First-principles data

| Formula | Symmetry | Case | Functional | Result |
|---|---|---|---|---|
| W<sub>5</sub>MoN<sub>6</sub> | #187 | - | PET-OMat-S (machine-learned potential) | G<sub>H</sub> 132.4 GPa; Young's modulus (Voigt–Reuss–Hill average) 354.1 GPa; C<sub>11</sub> 609.5 GPa; C<sub>12</sub> 223.5 GPa; C<sub>13</sub> 256.4 GPa; C<sub>33</sub> 560.5 GPa |
| Si<sub>3</sub>CGe<sub>2</sub> | #156 | (0001) biaxial strain, ε = +3% | GFN1-xTB (tight binding) | volume 20 Å³ per atom |